First-principles data

## GeSiO4 (F-43m)
MACE-MPA-0+D3(BJ) (machine-learned potential) results
bulk modulus: 130 GPa